First-principles data

Ga4SiP2S (I-4) by r²SCAN -> volume per atom 20.9 Å³/atom
Hg3SO4 (P2/c) by r2SCAN+rVV10 -> volume per atom 18.4 Å³/atom